Computed values

MACE-MPA-0 (machine-learned potential) predicts that CaAg2 intermetallic (Imma, orthorhombic) has a lowest optical phonon at the zone centre (negative if imaginary) of 48.38 cm⁻¹. r2SCAN+D3(BJ) gives ordered KLiSe0.5Te0.5 (P4mm, tetragonal) (+1.2% uniaxial deformation along [110]) a lowest optical phonon at the zone centre (negative if imaginary) of 81.48 cm⁻¹, a mean electronic relative permittivity of 3.948 and a long-wavelength refractive index (mean over directions) of 1.987. HSE06 hybrid DFT predicts that FeSi-type RuSi (+1% uniaxial deformation along [110]) has a lowest optical phonon at the zone centre (negative if imaginary) of 176.8 cm⁻¹. DFT (PBEsol) predicts that InB4P5 (R3m) has a lowest optical phonon at the zone centre (negative if imaginary) of 31.20 cm⁻¹. DFT (PBEsol) predicts that AgCuZn2 intermetallic (I4/mmm, tetragonal) has a lowest optical phonon at the zone centre (negative if imaginary) of 97.67 cm⁻¹, a resistivity from phonons at 300 K (in the basal plane) of 4.315 μΩ cm, a resistivity from phonons at 300 K (along c) of 4.527 μΩ cm, an electron-phonon coupling constant λ of 0.322 and an electrons' mean free path at 300 K of 17.86 nm. HSE06 hybrid DFT gives W2IrCo (P4/mmm) a lowest optical phonon at the zone centre (negative if imaginary) of 116.7 cm⁻¹. HSE06 hybrid DFT predicts that Pt4NbV3 intermetallic (I4/mmm, tetragonal) has a lowest optical phonon at the zone centre (negative if imaginary) of 80.47 cm⁻¹. PET-OMat-S+D3(BJ) (machine-learned potential) predicts that LaAuSe2 (lanthanum gold selenide) (Pnnm, orthorhombic) (-4.5% isotropic strain within the (010) plane) has a lowest optical phonon at the zone centre (negative if imaginary) of -29.11 cm⁻¹. MACE-MPA-0 (machine-learned potential) gives InGa2N2Sb (Cm, monoclinic) a lowest optical phonon at the zone centre (negative if imaginary) of 31.23 cm⁻¹. PET-OMAD-S (machine-learned potential) predicts that ZrN (zirconium nitride) (P-62m, hexagonal) (-1.2% isotropic strain within the (0001) plane) has a lowest optical phonon at the zone centre (negative if imaginary) of 167.4 cm⁻¹. DFT (PBEsol) predicts that KAg2PSe4 (I-42m, tetragonal) (lattice fixed to that of KAg2PS4) has a lowest optical phonon at the zone centre (negative if imaginary) of -59.71 cm⁻¹. PET-MAD-S 1.6+D3(BJ) (machine-learned potential) predicts that RbMg4Sb3 (P4/mmm) (at 4 GPa) has a lowest optical phonon at the zone centre (negative if imaginary) of 70.41 cm⁻¹. HSE06 hybrid DFT gives Al4NP2Sb (P-4m2, tetragonal) (-1.6% isotropic strain within the (110) plane) a lowest optical phonon at the zone centre (negative if imaginary) of 65.06 cm⁻¹. MACE-MPA-0+D3(BJ) (machine-learned potential) gives SnWMoS6 (Cm) (+1% uniaxial strain along [010]) a lowest optical phonon at the zone centre (negative if imaginary) of 45.44 cm⁻¹. GAM predicts that Ni2AgAl3 intermetallic (Cmmm, orthorhombic) has a lowest optical phonon at the zone centre (negative if imaginary) of 73.71 cm⁻¹. PET-MAD-S 1.6 (machine-learned potential) predicts that La2InCd (P4/mmm) has a lowest optical phonon at the zone centre (negative if imaginary) of 73.75 cm⁻¹. PET-OMat-S (machine-learned potential) gives Ga2AlAsSb2 (I-4m2, tetragonal) (-3% uniaxial deformation along [110]) a lowest optical phonon at the zone centre (negative if imaginary) of 32.29 cm⁻¹. HISS gives Ga4AlAs3N2 (C2, monoclinic) (external pressure of 8 GPa) a lowest optical phonon at the zone centre (negative if imaginary) of 116.9 cm⁻¹. PET-OMat-S (machine-learned potential) predicts that W2NiAl3 intermetallic (R-3m, rhombohedral) has a lowest optical phonon at the zone centre (negative if imaginary) of 97.13 cm⁻¹. r2SCAN meta-GGA gives SrCu4P2 (strontium copper phosphide) (R-3m, rhombohedral) (lattice fixed to that of BaCu4P2) a lowest optical phonon at the zone centre (negative if imaginary) of 46.61 cm⁻¹. r2SCAN meta-GGA gives AgLi2PS4 (I-42m) a lowest optical phonon at the zone centre (negative if imaginary) of 52.36 cm⁻¹. DFT (PBEsol) gives GaBP2 (P-4m2) (-1% uniaxial strain along [001]) a lowest optical phonon at the zone centre (negative if imaginary) of 160.8 cm⁻¹, a mean lattice thermal conductivity at 300 K of 80.64 W/(m K), a lattice thermal conductivity across the c axis at 300 K of 89.26 W/(m K), a lattice thermal conductivity along the c axis at 300 K of 63.40 W/(m K) and a mean lattice thermal conductivity at 300 K with a single isotope of each element of 88.24 W/(m K). r2SCAN meta-GGA predicts that KMg4As3 (potassium magnesium arsenide) (R-3m, rhombohedral) has a lowest optical phonon at the zone centre (negative if imaginary) of 68.95 cm⁻¹. DFT (PBEsol) gives VRu2Zn (P4/mmm) (at 12 GPa) a lowest optical phonon at the zone centre (negative if imaginary) of 89.75 cm⁻¹.